Within DFT (r2SCAN), a neutral Au-on-vanadium antisite defect in Au2VTi5 (P-4m2) (32-atom cell, from the pure elements) is found to have a formation enthalpy of -0.3 eV.
A (001) film of CaZnSn (about 8 Å thick (on the ordered crystal's own axes), with La for the outermost Ca) was studied in WC, where its work function φ equals 2.4 eV.
Hg substituting for Ga (site 2 of 2) in In3Ga2P4As (Cm) (1 in 6) was studied in PET-OMAD-S+D3(BJ) (machine-learned potential), where its substitution energy equals 1.4 eV.
CaAl2Te4 (I422) was studied in DFT (LDA) (remark: doubtful: it includes the strain energy of another functional's geometry), where its formation energy per atom equals -0.7 eV/atom.
Au2Pd2Mo (P-3m1) was studied in PET-OMat-S (machine-learned potential), where its cell volume per atom equals 16 Å^3/atom.
Within DFT (r2SCAN), a neutral missing O atom (6-fold site) in Ta2CaBaO6 (P4/mmm) (30-atom cell, from the pure elements) (remark: doubtful: a label or description may not fit the structure that was computed) is found to have a formation enthalpy of 6.7 eV.
Within DFT (r2SCAN), Cu3AsSe4 (P-43m) is found to have a unit cell dimension a of 5.557 Å.
Within DFT-PBEsol, the (11-20) facet of PdMgSrBa (R3m) (4.6 Å film) is found to have a γ_surf of 0.4 J m-2.
Within HSE12s, the (010) facet of Hg4CdSSe4 (Imm2) (8.6 Å film) is found to have a calculated E_g^dir of 1.444 eV.
Within DFT (r2SCAN), AlZn2Ba2 (C2/m) is found to have a N(E) within ~0.4 eV of E_F of 0.742 states/eV per atom.
Within DFT (r2SCAN), a sheet of VSe2 is found to have a valence band maximum below the vacuum level of 5.9 eV.
A Gd dopant on a Bi site in tetradymite Bi2Te2S (1 in 14) was studied in rVV10, where its unit cell dimension a equals 4.337 Å, its c-axis length equals 30.27 Å, its mean dopant–neighbour distance over the 6 closest atoms equals 2.987 Å and its change in average atomic volume equals -0.024 %.
The (010) facet of double perovskite MnCoY2O6 (11.1 Å film) was studied in DFT (r2SCAN), where its maximum site-projected spin moment equals 2.733 μ_B.
A Ga dopant on a Cd site in CdAg2SiS4 (Pmn2_1) (1 in 4) was studied in DFT (r2SCAN), where its substitution energy equals 1.3 eV.
A 2D sheet of ScSb5Se3Te6 (Cm) (1 layer) was studied in DFT (LDA) (remark: doubtful), where its valence band maximum below the vacuum level equals 5.4 eV.
Within DFT-PBEsol, SrPtZn (P-62m) is found to have a calculated band gap of 0.0 eV.